Simulation summary

With rVV10, we obtain for an atomically thin sheet of Ti₂PdS₆ [P1̄] (2L) an ionization energy of 5.77 eV.